rhombohedral Pt<sub>2</sub>Se<sub>3</sub> (#166) was studied in r2SCAN+rVV10, where its mean phonon frequency ⟨ω⟩ for Pt atoms equals 135 1/cm and its mean phonon frequency ⟨ω⟩ for Se atoms equals 175 1/cm. Within HSE06, monoclinic Sn(NH<sub>2</sub>)<sub>2</sub>F<sub>2</sub> (#12) is found to have an electronic dielectric constant of 2.68, an index of refraction of 1.64, a birefringence of 0.169, a below-bandgap Fresnel reflectance of 0.058 and an electronic polarizability volume of 7.10 Å³ per formula unit. Within HSE06, CuMg(SO4)2 (P21/c) is found to have an electronic dielectric constant of 2.68, an index of refraction of 1.64, a birefringence of 0.079, a below-bandgap Fresnel reflectance of 0.058 and an electronic polarizability volume of 11.9 Å³ per formula unit. Within r²SCAN, In2SnO5 (Cmcm) (at 600 K) is found to have a percentage ratio of third-order to harmonic forces under classical thermal sampling of 21, a four-phonon percentage of the total scattering rate of heat-carrying phonons of 16 and a 100 × κ<sub>C</sub>/(κ<sub>P</sub> + κ<sub>C</sub>) of 14. Conduction-band electrons in trigonal MgInAlF<sub>6</sub> (#149) was studied in r2SCAN + spin-orbit coupling, where its thermoelectric power (TEP) at 300 K with doping of 1e+18 per cubic centimetre equals -586 μV K⁻¹, its thermoelectric power (TEP) at 300 K with doping of 1e+19 per cubic centimetre equals -389 μV K⁻¹, its thermoelectric power (TEP) at 300 K with doping of 1e+20 per cubic centimetre equals -200 μV K⁻¹ and its thermoelectric power (TEP) at 300 K with doping of 1e+21 per cubic centimetre equals -63 μV K⁻¹. Within r²SCAN, monoclinic Ag<sub>2</sub>Al<sub>2</sub>Te<sub>3</sub>Se (#5) is found to have an electron-phonon contribution to the band gap temperature coefficient at 300 K (fixed lattice) of -0.20 meV/K, a band gap ZPR at fixed lattice parameters of -45 meV and a vibrational correction to the static bandgap at 300 K without lattice expansion of -83 meV. NbCoSn half-Heusler (at 300 K) was studied in r²SCAN, where its percentage ratio of third-order to harmonic forces under classical thermal sampling equals 12, its four-phonon percentage of the total scattering rate of heat-carrying phonons equals 3 and its 100 × κ<sub>C</sub>/(κ<sub>P</sub> + κ<sub>C</sub>) equals 1. orthorhombic Mn<sub>3</sub>Pd<sub>5</sub> (#65) was studied in PBEsol, where its ρ(300 K) equals 9 uOhm cm.